| formula | space group | case | method | remark | result |
|---|---|---|---|---|---|
| HfAg₃F₇ | Cm | O_F defect, 4b position, fractional coordinates 0.36, 0.19, 0.86 | r2SCAN with HSE06 band edges | - | (0/+) thermodynamic transition level above the valence band edge 1.09 eV; donor ionization energy (0/+) 2.40 eV; acceptor ionization energy (−/0) 1.79 eV; (−/0) thermodynamic transition level below the conduction band edge 1.70 eV |
| ScAgS₂ | P-3m1 | Ag_Sc defect, at the defect's most favorable μ limit | r2SCAN with HSE06 band edges | further charges may be stable | formation energy for EF in the middle of the band gap 0.49 eV |
| 2H-CrCuO₂ (10-11) | - | half a layer of O termination above half a layer of CuO, half a layer of Cr, half a layer of CuO, half a layer of O and Cr | r2SCAN+U | - | calculated surface electronic gap 0.93 eV |
| 3R-MoSeS | R3m | V_Mo defect | r2SCAN+rVV10 with HSE06 band edges | further charges may be stable | acceptor ionization energy (−/0) 0.35 eV; (−/0) thermodynamic transition level below the conduction band edge 1.02 eV; (2−/−) thermodynamic transition level above the valence band edge 0.76 eV; (2−/−) thermodynamic transition level below the conduction band edge 0.61 eV; (3−/2−) thermodynamic transition level above the valence band edge 1.15 eV; (3−/2−) thermodynamic transition level below the conduction band edge 0.22 eV |
| ZnTaO3F | P-1 | O vacancy, site 2i at 0.24 0.31 0.5 | DD-RSH-CAM | further charges may be stable | (+/2+) thermodynamic transition level above the valence band edge 5.51 eV; (+/2+) thermodynamic transition level below the conduction band edge 2.41 eV; (0/+) thermodynamic transition level above the valence band edge 5.62 eV; donor ionization energy (0/+) 2.30 eV; acceptor ionization energy (−/0) 5.94 eV; (−/0) thermodynamic transition level below the conduction band edge 1.97 eV |
| AlZnON (010) | Pmc2₁ | Zn termination above N | r²SCAN | - | occupied surface-state level above the bulk VBM 0.43 eV; depth of empty surface states below the conduction band minimum 0.27 eV; directionally averaged tensile surface stress -0.7 N/m |
| Mg₂BrCl₃ | R-3m | V_Br defect | r2SCAN+rVV10 with HSE06 band edges | further charges may be stable | (0/+) thermodynamic transition level above the valence band edge 4.38 eV; donor ionization energy (0/+) 2.14 eV; acceptor ionization energy (−/0) 5.00 eV; (−/0) thermodynamic transition level below the conduction band edge 1.52 eV |
| cotunnite-type BaBrCl (101) | - | Br termination above Ba | r2SCAN+rVV10 | - | change in distance of the outermost Br atoms from the slab midplane on relaxation -0.10 angstrom |
| orthoferrite FeTbO₃ (100) | - | 2 O termination above Tb | r2SCAN+U | - | change in distance of the outermost O atoms from the slab midplane on relaxation -0.24 angstrom |
| BaZnBO₃F (11-20) | P-6 | O termination above O and BaZnBF and, on the other side, O termination above BaZnBF | r²SCAN | - | mean surface excess energy per unit area 1.09 J/m^2; occupied surface-state level above the bulk VBM 0.81 eV; depth of empty surface states below the conduction band minimum 0.18 eV; mean direction-averaged surface stress (tensile positive) 0.3 N/m |
| quadruple perovskite Fe₄Cu₃YO₁₂ (211) | Im-3 | YFeO₂ (out of YCuFe₂O₂) termination above O and O and, on the other side, O termination above CuFe (out of YCuFe₂O₂), O, O, O and Cu₂Fe₂O₂ | r2SCAN+U | - | mean surface excess energy per unit area 1.43 J/m^2; occupied surface-state level above the bulk VBM 0.28 eV; depth of empty surface states below the conduction band minimum 0.44 eV; mean direction-averaged surface stress (tensile positive) 0.7 N/m |
| Ga₀.₇₄₅Al₀.₂₅₅As | F-43m | random solid solution | r²SCAN | - | formation enthalpy -0.49 eV atom⁻¹ |
| AgCu2PS4 | I-42m | Sr on Ag's site | r2SCAN with HSE06 band edges | - | free-to-bound emission linewidth at 300 K (hole capture in charge state -1) 0.31 eV |
| α-cristobalite GeO2 | P41212 | (001) surface, ending in O over Ge | r²SCAN | - | calculated surface electronic gap 2.74 eV |
| cubic Dy₂O₃ | - | N_O defect | HSE06 | - | PL FWHM (300 K, electron capture, initial charge 0) 0.63 eV |
| MgCaBaF₆ (10-11) | P-31c | F termination above F and Ca, from the bulk band edges | HSE06 | - | ionization energy 9.29 eV |
| Ba3Al3As5 | R-3c | Si on Al's site, site 36f at 0.03 0.48 0.05 | DD-RSH-CAM | further charges may be stable | (−/+) thermodynamic transition level above the valence band edge 1.55 eV; (−/+) thermodynamic transition level below the conduction band edge 0.55 eV |
| TiErSi (001) | P4/nmm | Er termination above Si | r²SCAN | - | change in distance of the outermost Er atoms from the slab midplane on relaxation -0.09 angstrom |
| AgCuZnSnTe4 | I-4 | Al on Sn's site, in the growth that favours it most | r2SCAN+rVV10 with HSE06 band edges | - | formation energy for EF in the middle of the band gap 0.13 eV |
| Ta2.25Zr0.75AlC2 | P63/mmc | random alloy | r²SCAN | - | formation enthalpy -0.70 eV atom⁻¹ |
| Ga₂SbP (101) | I-42d | half a layer of Sb termination above Ga, from the bulk band edges | HSE06 | - | ionization energy 4.84 eV |
| Mn3Au11 | C2/m | (100) surface, ending in 2 Au over 2 Au and MnAu | r²SCAN | - | change in distance of the outermost Au atoms from the slab midplane on relaxation -0.21 angstrom |
| Li4GeO4 | Cmcm | (110) surface, ending in Li over 2 Li, from the bulk band edges | r²SCAN | - | ionization energy 5.47 eV |
| Sn₂HgMgAs₄ | I-4 | O_As defect | r2SCAN+rVV10 with HSE06 band edges | - | (0/+) thermodynamic transition level above the valence band edge 0.45 eV; donor ionization energy (0/+) 0.00 eV |